bare Ru(0001), band of the Al-C stretch of CH3 bonded to Al (one mode per cell) at the reacting site before the step AlMe2* → AlMe* + Me* (earlier: AlMe3 monomer dissociates at its bond to Me), 1.0 nm² cell / rev-vdW-DF2 (remark: one Me had left the Al atom beforehand, which the equation doesn't show; other bonds also changed, which the equation doesn't show) / mean length of the stretching bonds 1.964 Å
CH₂OH adsorbed on the (101̄1) facet of Ni₂Al₃ with Al as the terminating layer / RPBE//rev-vdW-DF2 (remark: the same calculation in rev-vdW-DF2 missed its lab check) / formation energy (against CH4(g), H2O(g) and H2(g)) 0.80 eV
Si2N2O, recoiling O atom, sinoite structure, axes c < b < a, bonded to 2 Si, 200-atom cell at 0 K, kicked along [-0.18 0.26 1], 61° from pointing at a bonded neighbour, on a line that passes 1.3 Å from the N atom 2.5 Å ahead / r2SCAN molecular dynamics / farthest excursion of the struck atom (after a recoil of 11.9 eV) 1.79 Å / farthest excursion of the struck atom (after a recoil of 14.3 eV) 2.00 Å / farthest excursion of the struck atom (after a recoil of 17.2 eV) 2.64 Å / farthest excursion of the struck atom (after a recoil of 18.8 eV) 3.39 Å / farthest excursion of the struck atom (after a recoil of 20.6 eV) 5.32 Å
amorphous In-Zn-O with In:Zn = 2:1, O atom (neighbours In at 2.07 Å (which has 5 O), In at 2.21 Å (5 O), In at 2.26 Å (6 O), In at 2.28 Å (6 O); 2.63 Å from the defect) at interstitial H (charge -1; as H on metal; nearest metals In at 1.8 Å, In at 1.9 Å, Zn at 2.9 Å, In at 3.0 Å and In at 3.2 Å) / HSE06 ΔSCF on r2SCAN geometries (remark: not checked against measurements; a learned potential made the glass; usually not the lowest form at this charge; without the cell's charged background, about 0.2 eV higher per unit of positive charge) / core-level O 1s binding-energy shift (relative to its element's mean in the defect-free film) -0.16 eV
amorphous InGaZnO_x (In/Ga/Zn molar ratio 1/3/6), O atom (bonded to 1 Ga and 2 Zn; 2.55 Å from the defect) at an O vacancy with one H 2.3 Å away (charge -1; as H on metal; the missing O was bonded to 1 Ga and 3 Zn; the metals nearest to the vacant site are Ga at 1.5 Å, Zn at 1.7 Å, Zn at 1.7 Å, Zn at 2.6 Å and In at 3.4 Å) / HSE06 on r2SCAN geometries (remark: such values missed their lab check; a learned potential made the glass; metals trap two of the electrons, and in HSE06 such forms are almost never as stable as charge +1) / quadrupole coupling C_Q of ¹⁷O 5.06 MHz
β-Ga₂O₃ in C2/m, complex of Ga-site Mg and Ga-site Mg, charge +1, spin 3/2, on the Ga site with 6 O at a mean 2.00 Å and the Ga site with 6 O at a mean 2.00 Å, about C1 symmetry, nucleus: Ga with 4 O at 1.81 to 1.91 Å, 3.63 Å from the atom with the most spin / DD-PBE0 on HSE06 geometries (remark: the isotropic part lacks core polarization) / isotropic ⁶⁹Ga hyperfine coupling a -26.7 MHz / axial ⁶⁹Ga hyperfine coupling b (A∥ = a + 2b) 0.76 MHz
clean c-TaN(100) with a distorted structure, C atom (bonded to 2 H, C and S) of intact adsorbed BuSH, adsorbate coverage of 0.65 per nm² / r2SCAN ΔSCF on r2SCAN+rVV10 geometries (remark: its lab check passed, but had no case like this; the thin slab distorts; the surface is metastable, as it has a lower form; the slab is probably too thin, so it may be 0.4 eV off) / core-level C 1s binding energy (from the Fermi level, calibrated to one measured line) 286.26 eV
the reaction SiH3Cl* → SiH3* + Cl* on Si-terminated C54-TiSi2(111) precovered with 3.9 (Cp) per nm², 1.82 nm² cell / rev-vdW-DF2 (remark: the layer has a lower arrangement that the search missed; the surface itself rearranges; DFT didn't follow the whole path) / Si-Cl distance in the transition state (breaking bond) 2.11 Å / magnitude of the transition state's imaginary frequency (rigid slab) 24 cm-1 / net Bader charge on the adsorbate in the transition state -0.18 e / zero-point correction to the forward barrier -0.03 eV
Sn₄Ni₃ in C2/m, Ni3Sn4-type structure, axes b < c < a, β = 105°, in shear on (001) along [010], other stresses relaxed / r2SCAN / distance between the Ni-Ni neighbours that the load stretches most (at 0% shear strain) 2.644 Å / distance between the Ni-Ni neighbours that the load stretches most (at 1.4% shear strain) 2.660 Å / distance between the Ni-Ni neighbours that the load stretches most (at 3.5% shear strain) 2.686 Å / distance between the Ni-Ni neighbours that the load stretches most (at 7% shear strain) 2.737 Å / distance between the Ni-Ni neighbours that the load stretches most (at 10.5% shear strain) 2.800 Å / distance between the Ni-Ni neighbours that the load stretches most (at 14% shear strain) 2.876 Å
aqueous Si–N hydrolysis of the SiF₃-NHSi(NH₂)₃ cluster model of SiN_x with water as the attacking species, +3 explicit H2O, pure H2O, associative / PBE0-D3(BJ)/SMD//B3LYP-D4 (remark: this method missed its lab check) / Gibbs energy of the reactant complex relative to the separated reactants (25 °C) 5.9 kJ/mol / Gibbs energy of the first intermediate relative to the separated reactants (adduct, 25 °C) 2.6 kJ/mol / Gibbs energy of the second intermediate relative to the separated reactants (adduct, 25 °C) -39.6 kJ/mol / Gibbs energy of the third transition state relative to the separated reactants (H transfer, 25 °C) 5.9 kJ/mol / Gibbs energy of the third intermediate relative to the separated reactants (adduct, 25 °C) -20.5 kJ/mol / Gibbs energy of the fourth transition state relative to the separated reactants (Si-N breaks and H transfer, 25 °C) -8.0 kJ/mol
the gas-phase protolysis Ti(CH3CH(CH3)O)4 + CH3OH → Ti(CH3CH(CH3)O)3(CH3O) + CH3CH(CH3)OH / transition-state theory with Eckart tunneling on ωB97M-V//ωB97X-D3(BJ) (remark: this method missed its lab check on rates) / log10 of the reaction probability per collision (100 °C, high-pressure limit) -7.0 / log10 of the reaction probability per collision (200 °C, high-pressure limit) -6.8 / log10 of the reaction probability per collision (300 °C, high-pressure limit) -6.6 / log10 of the reaction probability per collision (400 °C, high-pressure limit) -6.5
AlAs (F-43m) with Ge on 1.56% of the Al sites (3.4×10²⁰ cm⁻³), periodic array of neutral dopants, at the undoped r2SCAN lattice, no spin-orbit coupling / TASK on r2SCAN geometries (remark: not checked against measurements; other states lie between the host-like edges) / theoretical change in the band gap on doping (between the host-like band edges) -0.006 eV
amorphous InGaZnO_x (In/Ga/Zn molar ratio 2/1/1), O atom (bonded to 4 In; 3.13 Å from the defect) at an O vacancy (charge +2; the missing O was bonded to 1 In and 2 Ga; nearest metals Ga at 1.7 Å, Ga at 2.2 Å, In at 2.3 Å, Zn at 3.1 Å and In at 3.3 Å) / LAK on r2SCAN geometries (remark: such values missed their lab check; a learned potential made the glass; includes a lasting rearrangement of the glass) / quadrupole coupling C_Q of ¹⁷O -2.33 MHz
p(2×1)-O/Mo(110) (0.5 ML, threefold hollow), surface O atom (bonded to 3 Mo, and to Hf of the adsorbate; 0.2 Å above the adsorbate-free surface's top heavy atom; one of 2 alike) beside reacted Hf(NEt2)4 (split into C12H30HfN3 (on O) and C4H10N (on Mo)), adsorbate coverage of 0.55 per nm² / r2SCAN on r2SCAN+rVV10 geometries (remark: other products may be lower) / Bader charge of O (ground state) -1.20 e / Bader charge of O (with the core hole, counting its charge) -0.81 e
polar orthorhombic (Pca21) HfO2 with Al on 9.38% of the cation sites and V on 9.38% of the cation sites, stress-free, one quasi-random Hf26Al3V3O64 cell, single domain, axis 1 the long one and 3 along the polarization as counted from fluorite / LDA (remark: not checked against measurements) / elastic constant C44 76 GPa / elastic constant C55 44 GPa / elastic constant C66 96 GPa
zinc blende AlN with Mg on 4.17% of the cation sites and Ge on 4.17% of the cation sites, stress-free, one quasi-random Al44Mg2Ge2N48 cell / r2SCAN+rVV10 / effective coordination number of Al 4.0 / mean bond length of Al 1.890 Å / effective coordination number of Ge 4.0 / mean bond length of Ge 1.876 Å / effective coordination number of Mg 4.0 / mean bond length of Mg 2.025 Å
the gas-phase dissociation VCl3(NEt2) → VCl2(NEt2) + Cl / ωB97M-V//ωB97X-D3(BJ) (remark: not checked against measurements; a structure keeps a stray imaginary mode) / bond dissociation energy at 0 K 3.14 eV
HCOOH on Ir(211) at an initial Cp coverage of 1.6 nm⁻², slab cell with a surface area of 1.82 nm² / rev-vdW-DF2 (remark: this method missed its lab check on clean surfaces; the clean surface's cell may differ in width) / change in adsorption energy from the clean surface (positive if weaker) 0.06 eV
Si₃H₈* dissociation into SiH₃SiH₂SiH₂* and H* on the Si-terminated (112) surface of tetragonal WSi₂ with 12.9 preadsorbed O atoms per nm², slab cell with a surface area of 1.24 nm² / optB88-vdW//rev-vdW-DF2 (remark: the same calculation in rev-vdW-DF2 missed its lab check on clean surfaces' barriers; the surface itself rearranges; it may split as it lands; may include a further rebuilding of the surface) / activation barrier from the adsorbed reactant 1.30 eV
Al- and P-codoped o-Hf₀.₅Zr₀.₅O₂ (Pca2₁), Al at 3.12% and P at 3.12% of the cation sublattice, zero stress, single Hf₁₅Zr₁₅AlPO₆₄ SQS, lowest-energy unconstrained switching path found, 32 f.u. reversed / r2SCAN+rVV10 (remark: the saddle is unconfirmed) / volume per cation site (at the transition state) 33.40 Å³ / theoretical band gap (at the transition state) 4.45 eV
interstitial H in amorphous In-Ta oxide (In:Ta = 5:1), 12 sampled sites that can trap electrons, Fermi level at the conduction band minimum / DD-PBE0 (remark: a learned potential made the glass; not checked against measurements; single trapped electrons weren't searched, and may be lower in hybrids) / share of sites whose stable charge is +1 92 % / share of sites whose stable charge is -1 8 %
short-circuited Cr(001)/BaTiO₃(001)/Cr(001) capacitor with a tetragonal P4mm film, 16 cation planes thick, ending in TiO2 below and BaO above, bcc Cr strained to fit the film, abrupt single-domain model, polarized away from the top interface / r2SCAN+rVV10 (remark: not checked against measurements; carriers spilled into the film in r2SCAN+rVV10, so barriers and fields reflect a pinned band edge, not the interface) / out-of-plane electric field in the film (negative if it opposes the polarization) 1.5 MV/cm
Cu-segregated Ir(111)/TiN(001) coincidence interface, one impurity atom per 1.02 nm², near-coincidence match of 16:11 surface cells, in-plane rotation 4.3°, misfit accommodated by straining TiN 3.6% and 0.3% / r2SCAN (remark: not checked against measurements; an idealized interface, with no sites tried inside the TiN; may not be fully relaxed) / free-surface segregation energy from a substitutional site in bulk Ir (negative if bound) (solute on the TiN fracture surface) 1.70 eV
ZrHF₃ adsorbed on the ZrAl₃(110) surface, D0₂₃ structure, Al-terminated / rev-vdW-DF2 / net Bader charge on the adsorbate -1.83 e / work function change on adsorption (one adsorbate per 1.47 nm²) -0.04 eV / highest harmonic wavenumber of the adsorbate 1239 cm-1
amorphous InGaZnO_x (In/Ga/Zn molar ratio 2/1/2), O atom (bonded to 1 In, 2 Ga and 1 Zn; 3.33 Å from the defect) at an O vacancy (charge +2; the missing O was bonded to 2 In and 1 Ga; nearest metals Ga at 2.0 Å, In at 2.4 Å, In at 2.4 Å, Zn at 3.1 Å and Ga at 3.3 Å) / r2SCAN (remark: such values missed their lab check; a learned potential made the glass) / quadrupole coupling C_Q of ¹⁷O 1.26 MHz / field-gradient asymmetry η 0.33
C_Ga defect near the Al₂O₃-on-GaN(0001) interface, 3.3 Å from the Al₂O₃/Ga-face GaN(0001) interface (interface 1), on the GaN side / r2SCAN (remark: one site in one model; includes a wider rearrangement of the stack; involves a charge at which the stack's own anions bond to each other; an unsure charge correction; the same calculation in HSE06 missed its lab check) / transition level above valence band of GaN (+4/+3) 0.11 eV / transition level above valence band of GaN (+3/+1) 0.78 eV
NiCl(ads) on (Al,Ni)-terminated NiAl(110) with C₂H₅(ads) already present at 5.3 nm⁻², slab cell with a surface area of 0.94 nm² / rev-vdW-DF2 (remark: an adsorbed state may be short-lived; the layer has a lower arrangement that the search missed) / shortest bond from adsorbate Ni to surface Al 2.38 Å / shortest bond from adsorbate Ni to surface Ni 2.49 Å / shortest bond from adsorbate Cl to surface Al 2.40 Å / Ni-Cl bond length within the adsorbate 2.22 Å
the aqueous oxidation of the Si-Ge bond of SiH2(GeH3)-GeH3 (a cluster model of SiGe) by H2O2, no further explicit waters, etchant at 1 mol/L, one-step oxidation / DLPNO-CCSD(T)/CBS//B3LYP-D4 plus ωB97M-V/SMD solvation (remark: this method missed its lab check) / Gibbs energy of the reactant complex relative to the separated reactants (25 °C) 26.1 kJ/mol / Gibbs energy of the transition state relative to the separated reactants (Si-O forms, Ge-O forms, Si-Ge breaks and O-O breaks, 25 °C) 173.7 kJ/mol / Gibbs energy of the product complex relative to the separated reactants (25 °C) -415.9 kJ/mol
Si-doped MgZnO₂ (Pmc2₁), 6.25% Si_Zn, 1.3×10²¹ cm⁻³, chemically ordered alloy, periodic neutral impurities, r2SCAN lattice of the undoped host, spin-orbit coupling neglected / TASK on r2SCAN geometries (remark: not checked against measurements) / shift of the valence band edge on doping (aligned at the host's cores) -0.011 eV / spectral weight kept by the valence band edge 84 % / share of the valence band edge on Si 0.0 % / shift of the conduction band edge on doping (aligned at the host's cores) -0.248 eV / spectral weight kept by the conduction band edge 98 % / share of the conduction band edge on Si 1.2 %
F⁻-induced Sc–O bond scission in the Sc₂O₃ model cluster Sc(OH)₂(H₂O)-OSc(OH)₂(H₂O) in water, plus 3 explicit H2O, etchant conc. 1 M, route beginning with attachment of the incoming group to the metal / LC-ωPBE-D3(BJ)/SMD//B3LYP-D4 (remark: this method missed its lab check; the metal has fewer neighbors than in many solids, so may react far more easily than its film; the metal may hold too few waters; ωB97M-V's barriers on metals are below measured ones; forms with a further bridge, which can be much lower, were left out) / Gibbs energy barrier at 25 °C (largest rise from the reactants or any minimum reached first) 30.0 kJ/mol / log10 of the Eyring rate per bond in s⁻¹ (25 °C, 1 mol/L of etchant) 7.5
RhSi in Pnma, W on Rh's site / r2SCAN (remark: not checked against measurements) / solution energy (against bulk W and bulk Rh) 2.55 eV
zircon (ZrSiO₄), V_{O}-mediated F_{O} diffusion, path: the lowest for long-range travel, charge +1 / HSE06 (remark: a rival form or path lies close; not checked against measurements) / lowest principal value of the saddle's elastic dipole less the ground state's orientation average (positive if it expands the crystal) -4.9 eV / middle principal value of the saddle's elastic dipole less the ground state's orientation average (positive if it expands the crystal) 1.2 eV / highest principal value of the saddle's elastic dipole less the ground state's orientation average (positive if it expands the crystal) 10.7 eV